Calculated properties

With GGA-PBEsol, we obtain for the band of the rock of CH2 bonded to C and N (mixed with the C-C stretch of CH2 bonded to C and N; the 3rd highest in wavenumber of 4 such; one mode per cell) at the reacting site after the step O-H* + SiMe3(NC4H8) → O-SiMe2(NC4H8)* + CH4 on α-cristobalite SiO₂(101) slab bearing 4.9 single silanols (≡Si-OH) per square nanometer of surface (1.6 nm² cell) (remark: such values missed their lab check in r2SCAN+rVV10; the product may have lower forms) a harmonic frequency of 936 cm-1.